DFT results

Cu2O(100) with bridging OH at an areal density of 5.6/nm², standing in for copper's native oxide, MoOF4 adsorbed, cell footprint 1.43 nm² by transition-state theory on HSE06-D3(BJ)//r2SCAN+rVV10 (remark: not checked against measurements; an electron probably moves on adsorption) => Arrhenius desorption activation energy of the intact molecule at 250 °C 1.41 eV, log10(k_des/s⁻¹) for molecular desorption at 150 °C 0.4, log10(k_des/s⁻¹) for molecular desorption at 250 °C 3.6, log10(k_des/s⁻¹) for molecular desorption at 350 °C 5.8, log10(k_des/s⁻¹) for molecular desorption at 450 °C 7.3
hexagonal lanthana (P-3m1, No. 164), Zr at the La position, total magnetic moment 0 μB for q = +1 and 1 μB for q = 0, metastable configuration at q = +1 by DD-r2SCAN (remark: the host also self-traps holes; such values missed their lab check) => vertical optical emission energy, defect to valence band, charge 0 before capture 4.06 eV